DFT results

compound & symmetry & case & theory & result \\
\hline
Mo$_3$PdSe$_8$ & R$\bar{3}$, #148 & - & r2SCAN & volume 20.2 Å³ per atom \\
ordered In$_{0.25}$Ga$_{0.75}$P$_{0.25}$Sb$_{0.5}$As$_{0.25}$ & Pmm2, #25 & -3% uniaxial strain along [001] & HSE06 & lowest optical phonon at the zone centre (negative if imaginary) 59.12 cm⁻¹ \\